When Ba3UVS6 (R-3c) (at a temperature of 300 K) is calculated with r2SCAN+rVV10, the frequency below which heat is carried (50%) is 35 cm-1 and the frequency below which heat is carried (90%) is 96 cm-1.